Computed values

r2SCAN molecular dynamics predicts that a recoiling W atom in WSe2 (tungsten diselenide) (2H polytype (6 Se neighbours), 150-atom box at 0 K on the r2SCAN+rVV10 lattice, knock-on velocity parallel to [-0.32 1 -0.68 -0.47], 16° from head-on at a bonded neighbour, clearing the Se atom 2.4 Å ahead by 0.7 Å, single 29.7 eV knock-on run) has a distance of the struck atom from its site (at 1062.24 fs) of 3.75 Å and a distance of the struck atom from its site (at 1587.24 fs) of 3.34 Å.